Gd1 O4 V1 (P4/nbm) | r2SCAN meta-GGA | computed band gap 2.6 eV
Al3 As2 Ga3 P4 (P3m1) | r2SCAN meta-GGA | volume 21 Å³/atom